Within HSE06, a C-vacancy complex in diamond cubic Si [Fd3̄m] (charge -1, spin 1/2, about Cs symmetry, nucleus: Si with 4 Si at 2.35 to 2.36 Å, 5.88 Å from the atom with the most spin) (remark: the isotropic part lacks core polarization) is found to have a ²⁹Si isotropic hyperfine coupling constant of -13.0 MHz and an anisotropic HF interaction constant b for ²⁹Si (defined by A∥ = a + 2b) of -1.91 MHz.